First-principles data

DFT-HSE06 predicts that a nearest-neighbor N_O–V_La pair in hexagonal lanthanum oxide (charge -3, spin 1/2, on the O site with 6 La at a mean 2.73 Å, about C1 symmetry, nucleus: La with 6 O at 2.38 to 2.75 Å and 1 N at 2.74 Å, 2.74 Å from the atom with the most spin, mean of 2 alike) (remark: the isotropic part lacks core polarization) has an isotropic HFCC for lanthanum-139 of -15.2 MHz and a b(¹³⁹La) (A∥ = a_iso + 2b) of 1.65 MHz.
DFT-r2SCAN gives Bi on Ga's site in zinc-blende GaAs (space group F-43m) (charge +2) (remark: such values missed their lab check; one k-point can split like atoms by about 0.3 eV) an As 3d ΔBE (initial state, defective minus perfect crystal, 4-atom average at 2.7 Å from the defect center) of 1.06 eV.
DFT-r2SCAN predicts that V on Ti's site in TiAlN2 (space group I41/amd) (an ordered alloy) has a q_Bader(V) of 1.56 e, a V magnetic moment of 1.69 Bohr magnetons, a relaxation volume of -0.7 Å³ and a nearest V–N separation of 2.09 Å.
HSE06-D3(BJ)//r2SCAN+rVV10 gives the reaction SiHCl2* → SiHCl* + Cl* (decomposition of an adsorbed fragment; the group's Cl moves to a surface Ge atom that is three or more bonds from its site, and its Si atom bonds to a surface Ge atom that is two bonds from its site) at the two atoms of one dimer (Ge-SiHCl2 and Ge-H) on otherwise clean silicon (001)-(2×1) surface whose top atomic layer is germanium (lateral cell area of 2.36 nm²) (remark: not checked against measurements; the reference surface relaxed to a lower form) a net energy change on reaction, ΔE of 0.42 eV and a reaction energy into the product at the optimal site identified of -0.01 eV.
DFT-r2SCAN gives a Hg_Ge center in rutile germanium dioxide (most favourable atomic arrangement for each defect charge) (remark: the supercell may bias an open shell's anisotropy; not checked against measurements) an algebraically smallest eigenvalue of P_ij, the elastic dipole tensor, in the -1 charge state with E_F at the valence-band edge (positive if the crystal expands) of 16.4 eV, a middle principal elastic dipole moment at charge -1, Fermi level at VBM (sign convention: positive expands the crystal) of 27.7 eV and a largest principal elastic dipole component, q = -1, Fermi level referenced to and set at the VBM (positive sign for lattice dilation) of 32.8 eV.
r2SCAN on r2SCAN+rVV10 geometries gives the reaction B-C + HBr → B-Br + H-C of one molecule with one B-C bond in H-containing amorphous SiBCN (8 at.% H, simulated as Si28B24N54C8H10) (mean value for 3 representative bonds) (remark: the same calculation in r2SCAN+rVV10 missed its lab check on reaction energies; the glass is a bond-switching model; this glass's gap and easiest reactions may be those of defects; many such bonds gave no path) an energy of the product minus that of the free molecule plus the empty glass of 0.92 eV.
DFT-HSE06 gives a nearest-neighbor Al_Zr–Ta_Hf pair in HZO (HfZrO4) (space group Pc, #7) (chemically ordered alloy, most stable configuration at every charge state) (remark: the supercell may bias an open shell's anisotropy; a charge isn't stable at this strain; not checked against measurements) a change in defect formation energy at +2% biaxial strain in the (001) plane for charge state -1, with the Fermi level at the VBM of 198 meV.
DFT-r2SCAN predicts that interstitial hydrogen near the interface between amorphous La2O3 and the underlying amorphous SiO2 (distance to interface 2 = 3.5 Å, in a-SiO2, CN(O) = 1 at q = +1, CN(Si) = 1 at q = -1) (remark: one site in one model; a metastable level in HSE06; its depth differs with its charge; the same calculation in HSE06 missed its lab check) has an E(0/-1) − E_V, with E_V of amorphous La2O3 of 1.03 eV.
r2SCAN+rVV10 on rev-vdW-DF2 geometries predicts that an ordered monolayer of the thiol C8H18S (R-SH → RS* + ½ H2, R = octyl) on bare (110)-oriented niobium surface (3.72 molecules/nm², 2 per cell) (remark: not checked against measurements) has an energy of reaction per attached molecule starting from the unfunctionalised substrate and the gas (negative if downhill) of -3.57 eV and a bare-surface work function Φ_0 of 4.68 eV.
RPBE on rescaled r2SCAN geometries predicts that the Cu_Rh + C_i defect complex in rhodium (Rh) (space group Fm-3m, #225) (cell with 108 lattice sites, defect–defect distance 3.32 Å, 3 bridging host atoms, C 6-fold coordinated to Rh) (remark: not checked against measurements) has a binding energy E_b (positive values indicate an attractive interaction) of 0.141 eV.
DFT-r2SCAN gives an O atom (bonded to 3 Ga; 3.58 Å from the defect) at interstitial H (charge -1; as a hydroxyl; nearest metals Ga at 2.5 Å, Zn at 2.7 Å, In at 2.7 Å, Ga at 3.0 Å and In at 3.0 Å) in amorphous In-Ga-Zn oxide (In:Ga:Zn = 1:4:1) (remark: not checked against measurements; a learned potential made the glass; it may ionize in a larger cell; metals trap two of the electrons, and in HSE06 such forms are almost never as stable as charge +1; includes a lasting rearrangement of the glass; without the cell's charged background, about 0.2 eV higher per unit of positive charge; with the core hole its sign may differ) an O 1s BE shift (initial state only) vs. mean O BE of the defect-free film of 0.69 eV and an O 1s binding energy shift in the initial-state approximation, relative to the same atom without the defect of 0.11 eV.
r2SCAN+rVV10 + SOC predicts that interstitial Mn inside the layer in free-standing monolayer 2H-MoTe2 (remark: such values missed their lab check) has a donor level (0/+) above E_v of 0.12 eV, a donor ionization energy (0/+) of 0.92 eV, a charge-state transition energy E(+1/0) on the absolute vacuum scale of -4.82 eV, an acceptor ionization energy (-/0) of 1.15 eV, an acceptor level (-/0) below E_c of -0.11 eV and a charge-state transition energy E(0/-1) on the absolute vacuum scale of -3.80 eV.
r2SCAN ΔSCF predicts that an O atom (neighbours In at 2.11 Å (which has 5 O), In at 2.16 Å (5 O), In at 2.18 Å (6 O), In at 2.49 Å (6 O); 3.35 Å from the defect) at an O vacancy with one H 2.8 Å away (charge -1; as H on metal; the missing O was bonded to 2 In and 1 Zn; the metals nearest to the vacant site are In at 1.8 Å, Zn at 1.9 Å, In at 2.5 Å, Zn at 2.7 Å and In at 3.6 Å) in non-crystalline In-Zn oxide of metal composition In:Zn = 5:1 (remark: not checked against measurements; a learned potential made the glass; it may ionize in a larger cell; metals trap two of the electrons, and in HSE06 such forms are almost never as stable as charge +1; without the cell's charged background, about 0.2 eV higher per unit of positive charge) has a XPS chemical shift ΔE_b of the O 1s level relative to its mean in the defect-free film of -0.19 eV.
HSE06 ΔSCF on r2SCAN+rVV10 geometries predicts that a Si atom (bonded to N and 3 C) of intact adsorbed SiMe3(NMe2) on hydroxylated w-ZnO(0001) with a bridging OH coverage of 5.6 nm⁻² (adsorbed at an areal density of 0.92/nm²) (remark: its lab check passed, but had no case like this; the slab has an unscreened polarization field; the slab's own field lowers the top's lines by roughly 0.2 eV against the substrate's; a bond of the surface opens) has a Si 2p3/2 binding energy (referenced to the vacuum level of the adsorbate-free surface, calibrated to one measured line) of 104.92 eV.
DFT-r2SCAN predicts that an In atom (neighbours O at 2.05, 2.10, 2.21, 2.24, 2.25 and 2.50 Å; nearest metal Ga at 3.08 Å; 5.94 Å from the defect) at an O vacancy with one H 2.5 Å away (charge 0; as H on metal; the missing O was bonded to 1 In, 1 Ga and 1 Zn; the metals nearest to the vacant site are In at 2.0 Å, Zn at 2.2 Å, In at 2.6 Å, Ga at 3.1 Å and Zn at 3.1 Å) in InGaZnO4 (amorphous, low density, 5.24 g/cm³) (remark: not checked against measurements; a learned potential made the glass; this method's Ga and In couplings were 30 to 70% too small in two measured radicals; the isotropic part lacks core polarization; this form is never the stable one in HSE06) has an A_iso(¹¹⁵In) of 35.6 MHz, a smallest-magnitude principal value of the ¹¹⁵In hyperfine tensor of 34.8 MHz, a ¹¹⁵In A-tensor principal value (middle by absolute value) of 35.0 MHz and a largest-magnitude principal value of the ¹¹⁵In hyperfine tensor of 36.8 MHz.
rev-vdW-DF2 gives the band of the Mo-O stretch of O bonded to Mo (one mode per cell) at the reacting site after the step MoO2Cl* → MoO2* + Cl* (earlier: MoO2Cl2 dissociates at its bond to Cl) on Ru(0001) with no preadsorbed species (A_cell = 1.0 nm²) (remark: not checked against measurements; the product may have lower forms) an infrared intensity I_⊥ (per cell, field perpendicular to the surface plane) of 72 km/mol.
DFT-PBEsol gives the band of the O-H stretch of hydrogen-bonded OH bonded to Si (the highest in wavenumber of 3 such; one mode per cell) at the reacting site after the step O-H* + SiMe3(NEt2) → O-SiMe2(NEt2)* + CH4 on amorphous SiO2 with a surface OH density of 4.1 nm⁻² (A_cell = 1.5 nm²) (remark: not checked against measurements; one small patch, and a learned potential made the glass; the product may have lower forms) an infrared intensity I_⊥ (per cell, field perpendicular to the surface plane) of 14 km/mol.
DFT-HSE06 gives a Si dangling bond (backed by three Si) with added Cl near the interface of SiO2 on Si0.75Ge0.25(001) strained to Si (located in Si0.75Ge0.25, interface 2 at a distance of 0.8 Å) (remark: one site in one model; the site was built around H, so may be tight; a lower structure may be missing; not checked against measurements) a passivation energy ΔE_pass w.r.t. molecular Cl2 at E_F − E_VBM = E_g/2 in Si0.75Ge0.25 (< 0 if exothermic) of -1.98 eV and a passivation energy ΔE_pass with HCl as precursor and 1/2 H2 as by-product (negative = exothermic), E_F at midgap of Si0.75Ge0.25 of -1.00 eV.
r2SCAN ΔSCF on r2SCAN+rVV10 geometries predicts that a Cl atom (in Cl3Ti; bonded to Ti; accepting an H bond from O; Cl-Ti 2.46 Å) of the adsorbed product of the step O-H* + TiCl4 → O-TiCl3* + HCl on hydroxylated MgO(111) surface with 13.1 bridging OH groups per nm² (adsorbed at an areal density of 1.09/nm²) (remark: not checked against measurements; the product may have lower forms) has a Cl 2p3/2 XPS chemical shift referenced to the Cl atom bonded to Ti in the free TiCl4 molecule of -5.48 eV, a Cl 2p3/2 binding-energy shift excluding final-state relaxation, relative to Cl bound to Ti in gaseous TiCl4 of -4.69 eV and a screening contribution to the Cl 2p3/2 binding energy shift with respect to Cl bound to Ti in gaseous TiCl4 of -0.79 eV.
PBEsol ΔSCF on r2SCAN geometries gives a nearest-neighbor Cl_O–Mg_Zr pair in monoclinic zirconia (charge -1, on the O site with 3 Zr at 2.05 to 2.16 Å, atom: Zr with 6 O at 2.05 to 2.26 Å and 1 Cl at 2.54 Å, 2.5 Å from the defect) (remark: such values missed their lab check, which had only other elements) a Zr 3d BE shift vs. pristine crystal of -0.18 eV.
r2SCAN+rVV10 predicts that the ligand transfer F* + In(CH3)3 → CH3* + InF(CH3)2, which hands CH3 to a top Li atom (originally bonded to 5 F) on (100) surface of LiF (A = 1.18 nm² per surface cell) has a ZPE correction to the adsorption energy before reaction of 0 eV.
r2SCAN on HSE06 geometries predicts that B on Ga's site next to Be on Ga's site in wurtzite GaN (space group P63mc) (charge 0, spin 1/2, about Cs symmetry, nucleus: N with 1 B at 1.60 Å and 2 Ga at 2.01 Å, with the most spin) (remark: in a test radical the isotropic part was over 25% off the all-electron value) has an isotropic part of the nitrogen-14 hyperfine tensor of 56.9 MHz and a dipolar hyperfine coupling T of ¹⁴N (A∥ = A_iso + 2T) of 37.0 MHz.
rev-vdW-DF2//r2SCAN+rVV10 predicts that the ligand transfer F* + Si(CH3)4 → CH3* + SiF(CH3)3, which hands CH3 to the added Ga atom (originally bonded to 6 F) on GaF3(01-12) with one added GaF3 unit (2.01 nm² cell) (remark: not checked against measurements; a surface atom is also pulled from its site; the product has a lower form) has a reaction energy from the separated reactants to the separated products of -1.01 eV and a desorption energy (E_des) of the gas-phase product of 1.12 eV.
PBEsol on HSE06 geometries predicts that an N dangling bond (backed by two Si) with O in place of the N (charge 0; 0.1 Å into the amorphous SiO2 from the interface; nearest its centre are O at 0.0 Å, Si at 1.6 Å and Si at 1.6 Å) in a stack of nitrided SiO2 on Si(110) (remark: atoms' shifts narrowly missed their lab check; one small model of the interface) has an initial-state Si 2p core-level shift (CLS) in binding energy due to the defect for a single atom at 1.6 Å from its centre (lower in value of 2 inequivalent sites there) of 0.24 eV, a defect-induced Si 2p BE shift without final-state effects (one atom 1.6 Å from the defect center, higher signed value of the 2 site types there) of 0.40 eV, an initial-state shift in the 1s binding energy of one oxygen atom caused by the defect centered 2.5 Å away of 0.05 eV, an initial-state shift in the 1s binding energy of one oxygen atom caused by the defect centered 2.6 Å away of 0.06 eV, an initial-state shift in the 1s binding energy of one nitrogen atom caused by the defect centered 2.9 Å away of 0.06 eV and an initial-state shift in the 1s binding energy of one oxygen atom caused by the defect centered 3.1 Å away of -0.36 eV.